Computed values

At the RPBE level, CaCu5-type SrCu5 in P6/mmm (remark: not checked against measurements) shows an a-axis Drude plasma energy squared of 22.0 eV² and a (ħω_p,c)² of 53.6 eV².
At the r²SCAN level, alpha-ThSi2-type lanthanum disilicide (remark: not checked against measurements) shows an a-axis Drude plasma energy squared of 25.8 eV² and a (ħω_p,c)² of 22.9 eV².
According to r2SCAN with spin–orbit coupling, Pd5AgP in P4/mmm (remark: not checked against measurements) has an a-axis Drude plasma energy squared of 24.5 eV² and a (ħω_p,c)² of 22.2 eV².
According to RPBE, Au2TiAl in Fm-3m (remark: not checked against measurements; the lattice has imaginary phonons at 295 K in one or more functionals) has a squared free-carrier (Drude) plasma energy of 19.0 eV².
At the RPBE level, Ni3Sn in Pmmn (with the a axis shorter than b) (remark: not checked against measurements) shows an a-axis Drude plasma energy squared of 20.6 eV², a b-axis Drude plasma energy squared of 14.4 eV² and a (ħω_p,c)² of 18.5 eV².